We ran PBE on HfWO4 (space group I-4m2) and found that its atomic volume is 12.9 Å³/atom.

We ran r²SCAN on TaTiCN (space group P4/mmm) and found that its unit-cell parameter a is 3.082 Å and its c is 4.377 Å.

When a (100)-oriented slab of NaFeAs (about 14 Å thick (on the ordered crystal's own axes), with Pb for the outermost As) is calculated with PBE (remark: doubtful: the cells may be in different spin or electronic states, so their differences needn't come from the stated change), the electronic density of states near the Fermi level (within about 0.2 eV) is 0.714 states/eV per atom, the spin polarization near the Fermi level is 0.69 % and the max. atomic spin moment ms is 2.318 μ_B.

We ran PBE on a sheet of FeBr3 (space group R-3) (2 layers) and found that its net magnetic moment μ is 1.25 μB/atom.

We ran LDA on the Ge3C(10-10) surface (space group P63mc) (12.5 Å film) and found that its electronic density of states near the Fermi level (within about 0.2 eV) is 0.252 states/eV per atom.

When arsenic at the silicon position (AsSi) in SmMn2Si2 (space group I4/mmm) (1 in 10) is calculated with MACE-MPA-0 (machine-learned potential), the substitution energy E_sub is -0.14 eV.

We ran PBE on Hf2RuNi (space group P4/mmm) and found that its electronic density of states near the Fermi level (within about 0.2 eV) is 0.705 states/eV per atom and its average band velocity magnitude at EF is 4.148 10⁵ m/s.

We ran r²SCAN on chlorine at the carbon position (ClC) (site 1 of 2) in epsilon-W2C (1 in 9) and found that its electronic density of states near the Fermi level (within about 0.4 eV) is 0.518 states/eV per atom.

We ran rigid-ion Morse (force field) on ordered Sn0.25Ge0.75O2 (space group P2) and found that its ΔE_mix vs. Pbcn SnO2 and Pbcn GeO2 is 16.38 meV per atom.

When a neutral Te vacancy (6-fold site) in a sheet of Bi2Te3 (35-atom cell) is calculated with HSE06, the computed max. energy gap near EF is 0.739 eV and the computed energy gap between occupied and unoccupied states is 0.594 eV.

We ran r2SCAN+rVV10 on ScGe2SbTe5 (space group P3m1) and found that its computed max. energy gap near EF is 0.422 eV and its computed energy gap between occupied and unoccupied states is 0.422 eV.

When C40 TaSi2 (space group P6222) is calculated with PBEsol, the electronic density of states near the Fermi level (within about 0.2 eV) is 0.370 states/eV per atom.

When Cu3NbSe2S2 (space group Cmm2) is calculated with HSE06 (remark: doubtful: it includes the strain energy of another functional's geometry), the ΔE_mix vs. P-43m Cu3NbS4 and P-43m Cu3NbSe4 is -2.437 meV per atom.

When Sr3HfTa2O9 (space group Cmmm) is calculated with r²SCAN, the density is 7.838 g/cc, the average nearest-neighbor distance ⟨dNN⟩ is 2.189 Å, the unit-cell parameter a is 5.750 Å, the lattice constant b is 17.22 Å, the c is 4.053 Å and the average bond length from Ta to its 6 closest atoms is 2.020 Å.

We ran PBEsol on zirconium at the lanthanum position (ZrLa) (8-fold site) in La5Sb3 (space group P63/mcm) (1 in 20) and found that its electronic density of states near the Fermi level (within about 0.4 eV) is 0.911 states/eV per atom.

We ran LDA on ordered In0.5Ga0.5Te (space group P2/m) and found that its electronic density of states near the Fermi level (within about 0.4 eV) is 0.427 states/eV per atom.

When the Pb3C2Ge(11-20) surface (space group P3m1) (6.0 Å film) is calculated with PBE, the average nearest-neighbor distance ⟨dNN⟩ is 2.128 Å, the distance between the top and bottom atomic planes of the slab is 5.199 Å and the shortest interatomic distance is 1.274 Å.

When the neutral oxygen vacancy (VO) (next to 6 Mg) in Mg6CdFeO8 (space group P4/mmm) (32-atom cell) is calculated with PBE (remark: doubtful), the electronic density of states near the Fermi level (within about 0.4 eV) is 0.182 states/eV per atom and the spin polarization near the Fermi level is -94.97 %.

When the HfZr2N3(001) surface (space group I4/mmm) (20.6 Å film) is calculated with PBE, the electronic density of states near the Fermi level (within about 0.2 eV) is 0.346 states/eV per atom.

We ran PBE on Mg substituting for Li (site 2 of 2) in Li2TaNbO6 (space group R3) (1 in 8) (remark: doubtful: it includes the strain energy of another functional's geometry) and found that its substitution energy E_sub is 0.19 eV.

We ran GFN1-xTB (tight binding) on neutral interstitial sulfur (S_i) in 1T-TiS2 (under +1.5% of biaxial strain in the (0001) plane, 27-atom cell) (remark: doubtful: the average over energy may be far from the value at the Fermi level itself, and can even change the other way) and found that its electronic density of states near the Fermi level (within about 0.4 eV) is 0.611 states/eV per atom.

When a neutral O vacancy in LaNbO4 (space group I41/a) (24-atom cell, from the pure elements) is calculated with SCAN (remark: doubtful: it includes the strain energy of another functional's geometry), the energy of formation is 6.19 eV.

We ran MACE-MPA-0 (machine-learned potential) on the neutral titanium vacancy (VTi) in TiSi (space group Cmmm) (32-atom cell, Si-rich) and found that its energy of formation is 0.10 eV.

We ran PBEsol on the WC-type MoN(11-20) surface (space group P-6m2) (10.0 Å film) and found that its surface energy γ is 2.24 J/m2.

When P substituting for N in rock-salt InN (space group Fm-3m) (1 in 16) is calculated with PBEsol, the unit-cell parameter a is 4.700 Å, the mean dopant-site bond length (CN = 6) is 2.495 Å and the relative variation of the volume per atom is 3.889 %.

We ran PBE on the neutral potassium vacancy (VK) in KNaMg2As2 (space group P4mm) (24-atom cell) and found that its computed max. energy gap near EF is 1.105 eV and its computed energy gap between occupied and unoccupied states is 0.000 eV.

When Ta3SeS3 (space group Cm) is calculated with MACE-MPA-0 (machine-learned potential) (remark: doubtful: the cell and its end members may not have kept one structure), the ΔE_mix vs. C2/m Ta3S4 and C2/m Ta3Se4 is 1.177 meV per atom.

We ran MEAM (force field) on the Cu3Au-type Cu3Pt(111) surface (10.6 Å film) and found that its surface energy γ is 1.38 J/m2.

When a free-standing 2D crystal of ordered Bi2Te1.5S1.5 is calculated with PBE+D3(BJ) (remark: doubtful), the hole conductivity effective mass (directional harmonic mean) is 0.294 m₀.

We ran PBE on HfZrTi2N4 (space group Cmmm) and found that its electronic density of states near the Fermi level (within about 0.4 eV) is 0.428 states/eV per atom.

When InGa3Al2P6 (space group P3m1) is calculated with PBE, the compression modulus is 75 GPa.

When InGaSSe (space group R3m) is calculated with PBE+D3(BJ), the average electron effective mass is 0.12 m₀.